ZrZn3 [Pm-3m] | AM05 | density of states within about 0.2 eV of the Fermi level: 0.627 states/eV per atom | mean Fermi velocity: 4.391 10⁵ m/s | shear modulus (Hill average): 66.35 GPa | Young's modulus (Hill average): 168.7 GPa | elastic constant C11: 173.8 GPa | elastic constant C12: 97.80 GPa
rhombohedral AlLaO3 | PBEsol | density: 6.583 g/cm³ | mean distance to the nearest neighbour: 2.016 Å | lattice constant a: 5.353 Å | lattice constant c: 13.05 Å | mean distance from the La site to its 6 nearest neighbours: 2.578 Å; vs measured: density 6.51 g/cm³ (rhombohedral perovskite), a = 3.792 Å (pseudocubic, 298 K, pseudocubic cell)
SnSi2 [I-4m2] | r2SCAN | lattice constant a: 4.107 Å | lattice constant c: 17.51 Å | density: 3.932 g/cm³ | mean distance to the nearest neighbour: 2.493 Å | shortest distance from Sn to its first shell of neighbours: 2.568 Å | longest distance from Sn to its first shell of neighbours: 2.578 Å
monoclinic W2As3 [C2/m, no. 12] | PBE | density of states within about 0.2 eV of the Fermi level: 0.379 states/eV per atom
BAl7N8 [P3m1] | PBE | hole mass (harmonic mean over directions): 0.936 m_e
orthorhombic indium monoarsenide [Immm, no. 71] | r2SCAN | energy of formation: -0.2 eV/atom; vs measured: InAs (F-43m): formation enthalpy -13.5 kcal/mol (298 K)
rhombohedral ordered Si0.5Ge0.5 [R-3m, no. 166], +1.5% (0001) biaxial strain | PW91 | volume: 23 Å³/atom
rhombohedral In7GaAsSb7 [R3m, no. 160] | PBE | energy of formation: -0.1 eV/atom
monoclinic Li4Cr3CoO8 [P2, no. 3] | PBE+U | volume: 9 Å³/atom
tetragonal Sr2FeTaO6 [P4/mmm, no. 123], strained +6.75% in shear between [100] and [001] | PBEsol | net moment: 0.3 μB/atom
orthorhombic ordered InTe0.5S0.5 [Fmmm, no. 69], -1.6% (001) biaxial strain | r2SCAN | longest distance from Te to its first shell of neighbours: 2.800 Å | strain normal to the (001) plane: 1.119 %
trigonal Ag2CuSn [P3m1, no. 156] | PBEsol | energy of formation: 0.2 eV/atom
monoclinic HfSnTe3S [Pm, no. 6], strained +1.5% in shear between [010] and [100] | r²SCAN+D3(BJ) (remark: doubtful) | density of states within about 0.2 eV of the Fermi level: 0.191 states/eV per atom
BaCaTi2O6 [Fm-3m], on the lattice of BaSrTi2O6 | WC | calculated smallest direct gap: 1.801 eV
NaMn3Fe4O12 [Im-3] | PBE+U | lattice constant a: 7.475 Å
monoclinic Cu2TlSe2O10 [C2/m, no. 12], +1.5% (001) biaxial strain | LDA | energy relative to the unstrained cell: 0.891 meV/atom | mean in-plane stress, positive in tension: 0.702 GPa